Computed values

With DFT-r2SCAN, we obtain for Zr2N [#162] a density of 6.79 g/cm³, an energy above competing phases of 55 meV/atom, a cohesive energy of 6.72 eV/atom and a states at Fermi level of 0.74 per eV per atom.
With DFT-r2SCAN, we obtain for MoZn6 [#225] a density of 7.33 g/cm³, an energy above competing phases of 4 meV/atom, a cohesive energy of 2.11 eV/atom and a states at Fermi level of 0.40 per eV per atom.
Calculations on AgMgGaSe3 [#8] with r2SCAN+rVV10 yield a density of 4.84 g/cm³, an energy above competing phases of 37 meV/atom and a cohesive energy of 3.48 eV/atom.
With DFT-r2SCAN, we obtain for HfIn4C4 [#164] a density of 8.02 g/cm³, an energy above competing phases of 798 meV/atom, a cohesive energy of 4.60 eV/atom and a states at Fermi level of 0.10 per eV per atom.